Simulation summary

Crystal & System & Theory & Remark & Imaginary vibrational frequency of N in the fixed host (lowest of three modes) [cm⁻¹] & Frequency of the second-lowest of the three nitrogen vibrational modes with the host held fixed [1/cm] & Vibration frequency of the stiffest of the three nitrogen modes in a static host [1/cm] \\
\hline
an extra N atom in amorphous Ti42Si8N50 & in one cell, at the highest saddle of the easiest endless path, with nearby atoms Ti 1.94, Si 2.01, Ti 2.06 Å away & r2SCAN & a learned potential made the glass & 102 & 444 & 523 \\
additional N atom in a-W$_{2}$N & in one cell, at the highest saddle of the easiest endless path, with nearby atoms W 1.96, W 2.00, W 2.25, W 2.30, W 2.33 Å away & r2SCAN & a learned potential made the glass & 99 & 328 & 815 \\